Computed values

Compound	Case	Theory	Remark	Log10 of the net rate per site in s⁻¹, ignoring competing reactions (150 °C)	Log10 of the net rate per site in s⁻¹, ignoring competing reactions (250 °C)	Log10 of the net rate per site in s⁻¹, ignoring competing reactions (350 °C)
bare Cu(111)	reaction HfCl4 → HfCl3* + Cl* at a full inhibitor layer of diethyl sulfide (bound by Et2S → C4H9S* + ½ H2; 2.7 per nm²), less one molecule per cell,, 1.48 nm² cell, gas at 10 Pa	transition-state theory on r2SCAN+rVV10	not checked against measurements; the inhibitors move aside, over an unknown barrier; the product can fall back, so it assumes a further step that takes 1 s; with estimated vibrations	-0.2	0.0	-0.4
amorphous SiO2 surface with an OH density of 4.1 nm⁻²	reaction O-H* + HfCl4 → O-HfCl3* + HCl at a full inhibitor layer of pivalic acid (bound by tBuCOOH + OH* → C5H9O2* + H2O; 2.8 per nm²), less one molecule per cell,, 1.45 nm² supercell, gas pressure 10 Pa	transition-state theory on rev-vdW-DF2//r2SCAN+rVV10	not checked against measurements; one patch of a glass that a learned potential made; the slab has a lower form; with estimated vibrations	4.1	3.6	3.0
bare Ru(0001)	reaction [C2H5O]* + Hf(OtBu)4 → OtBu* + [C2H5O]Hf(OtBu)3 (Hf(OtBu)4 = tetrakis(tert-butoxo)hafnium) at a full inhibitor layer of ethanol (bound by EtOH → C2H5O* + ½ H2; 5.7 per nm²), less one molecule per cell,, 1.57 nm² cell, gas at 10 Pa	transition-state theory on optB88-vdW//r2SCAN+rVV10	not checked against measurements; an unconfirmed saddle; the separated products may be too high; with estimated vibrations	-16.3	-14.2	-12.7
clean (110) facet of W	reaction [CH3S]* + HfCp(NMe2)3 → NMe2* + [CH3S]Hf(C5H5)(NMe2)2 (HfCp(NMe2)3 = (cyclopentadienyl)tris(dimethylamido)hafnium) at a full inhibitor layer of methanethiol (bound by MeSH → CH3S* + ½ H2; 8.1 per nm²), less one molecule per cell,, 1.48 nm² supercell, gas pressure 10 Pa	transition-state theory on r2SCAN+rVV10	not checked against measurements; from a constrained structure, not a true saddle; the final products' energy is unknown; the reference layer relaxed to a lower form; with estimated vibrations	-59.8	-49.8	-42.9